DFT results

According to DFT-r2SCAN, Ir2Si in P-62m (spin polarization neglected) has a volume of 13.9 Å³/atom. According to r2SCAN+rVV10, KPb4As3O12 in P6_3 has a formation energy of -1.57 eV/atom. According to r2SCAN+U, Co4SrBa7Sb4O24 in Amm2 has a density of 6.55 g/cm³. According to DFT-HSE06, Cs6Ta5NbO2F34 in P1 has a calculated least direct gap of 5.19 eV.